{"compound": "Ca2Rb2Si3O9", "space_group": "Pc", "method": "r²SCAN", "ΔHf [eV per atom]": -3.00}